First-principles data

La₂MgFeC (space group P4/mmm, tetragonal) | DFT (r2SCAN) | volume-normalized absorption cross section of a small nanosphere in water (400–700 nm): 19 μm²/μm³ | volume-normalized absorption cross section of a small nanosphere in water (700–1350 nm): 6.5 μm²/μm³
MgRh₃B₂ (space group P6/mmm, hexagonal) | DFT (r2SCAN) | volume-normalized absorption cross section of a small nanosphere in water (400–700 nm): 19 μm²/μm³ | volume-normalized absorption cross section of a small nanosphere in water (700–1350 nm): 6.1 μm²/μm³